Simulation summary

Q: What does HSE06 at r2SCAN's lattice give for Al on Zn's site next to Na on Zn's site in zinc-blende ZnS (F-43m) (charge 0, Cs symmetry) (remark: the defect has a further local mode, which wasn't calculated)?
A: The average distance between the defect Al and its 4 neighbouring S atoms in a supercell of 64 lattice sites sampled at a single k-point is 2.259 Å.